Computed values

At the LDA level, monoclinic ZrO$_2$, space group P21/c, with Mg on 6.25% and Nb on 12.5% of cation sites (unstressed, disorder represented by a single Zr$_{26}$Nb$_4$Mg$_2$O$_{64}$ quasirandom cell) (remark: not checked against measurements) shows a shortest edge of the pseudocubic cell of 5.051 Å, a middle edge of the pseudocubic cell of 5.153 Å and a longest edge of the pseudocubic cell of 5.214 Å.